Calculated properties

- Nb4N3 in I4/mmm, interstitial H, most stable site, H next to 6 Nb: r2SCAN meta-GGA ħω_min of the three H normal modes (frozen host) 84 meV, second-lowest of the three local vibrational mode energies of H (host atoms fixed) 84 meV, highest vibrational mode energy ħω of H (host atoms fixed) 137 meV